{"compound": "CuGa4InSe8", "space_group": "P-42m", "method": "GGA-PBEsol", "remark": "doubtful", "mh* (harmonic average over directions) [m_e]": 0.972}
{"compound": "Cu2CdSiSSe3", "space_group": "Cm", "method": "r²SCAN", "bulk elastic modulus [GPa]": 70}
{"compound": "MoCu3RuNi3", "space_group": "Aem2", "method": "r²SCAN", "volume [Å³/atom]": 12.0}
{"compound": "Hg3Mg3Se2Te4", "space_group": "P3m1", "method": "DFT-LDA", "remark": "doubtful: it includes the strain energy of another functional's geometry", "E_form [eV/atom]": -0.57}
{"compound": "LiNa3O4", "space_group": "Amm2", "method": "HSE", "computed minimum direct band gap [eV]": 4.266}
{"compound": "Ga5P2AsSb2", "space_group": "R3m", "method": "r²SCAN", "E_form [eV/atom]": -0.32}
{"compound": "massicot (lead monoxide)", "method": "rev-vdW-DF2", "electron effective mass m* [m_e]": 0.33}
{"compound": "La4SnPbO10", "space_group": "P2/m", "system": "+1.5% uniaxial strain along [010]", "method": "HSE", "computed minimum direct band gap [eV]": 2.745, "mh* (harmonic average over directions) [m_e]": 1.758, "strain-induced change in total energy [meV atom⁻¹]": 2.268, "uniaxial stress σ (positive in tension) [GPa]": 3.509}